Calculated properties

We ran r²SCAN+rVV10 on XeNO3F (space group P21/c) and found that its calculated density is 3.72 g cm⁻³, its energy relative to competing phases is 175 meV atom⁻¹ and its cohesive energy is 2.56 eV per atom.

When CeNdS2 (space group R-3m) is calculated with r²SCAN+rVV10, the calculated density is 6.08 g cm⁻³, the energy relative to competing phases is -2 meV atom⁻¹ and the electronic density of states at the Fermi level N(EF) is 0.64 per eV per atom.

When BaAu2SiSe4 (space group I222) is calculated with r²SCAN+rVV10, the calculated density is 6.73 g cm⁻³, the energy relative to competing phases is 22 meV atom⁻¹ and the cohesive energy is 4.01 eV per atom.

We ran r²SCAN on MgAl(HPO4)(PO4)·2H2O (space group P21) and found that its calculated density is 2.46 g cm⁻³, its energy relative to competing phases is 8 meV atom⁻¹ and its cohesive energy is 4.87 eV per atom.

When La2Rh2In (space group P4/mbm) is calculated with r²SCAN, the calculated density is 8.50 g cm⁻³, the energy relative to competing phases is 37 meV atom⁻¹, the cohesive energy is 5.01 eV per atom and the electronic density of states at the Fermi level N(EF) is 0.56 per eV per atom.

We ran r²SCAN on fcc praseodymium (non-spin-polarized) and found that its calculated density is 6.38 g cm⁻³ and its electronic density of states at the Fermi level N(EF) is 1.377 per eV per atom. Experimentally, Pr (β (fcc), Fm-3m) has a density of 6.805 g/cm³ (X-ray diffraction).

We ran r²SCAN on AgZn2InS4 (space group I-42m) and found that its calculated density is 4.56 g cm⁻³, its energy relative to competing phases is 18 meV atom⁻¹ and its cohesive energy is 3.25 eV per atom.

We ran r²SCAN+rVV10 on CaLaGa (space group P63/mmc) and found that its calculated density is 4.85 g cm⁻³, its energy relative to competing phases is -47 meV atom⁻¹, its cohesive energy is 3.68 eV per atom and its electronic density of states at the Fermi level N(EF) is 0.11 per eV per atom.

When Ba3Co(CN)3 (space group P63/m) is calculated with r²SCAN, the calculated density is 4.43 g cm⁻³, the energy relative to competing phases is -133 meV atom⁻¹ and the cohesive energy is 5.53 eV per atom.

We ran r²SCAN on TiFePd6 (space group P4/mmm) and found that its calculated density is 10.56 g cm⁻³, its energy relative to competing phases is 2 meV atom⁻¹, its cohesive energy is 4.66 eV per atom and its electronic density of states at the Fermi level N(EF) is 0.37 per eV per atom.

We ran r²SCAN on Zr6N (space group P-31m) and found that its calculated density is 6.43 g cm⁻³, its energy relative to competing phases is 18 meV atom⁻¹, its cohesive energy is 6.14 eV per atom and its electronic density of states at the Fermi level N(EF) is 0.84 per eV per atom.

We ran r²SCAN+rVV10 on NiSc7Br12 (space group R-3) and found that its calculated density is 4.28 g cm⁻³, its energy relative to competing phases is -6 meV atom⁻¹ and its cohesive energy is 4.31 eV per atom.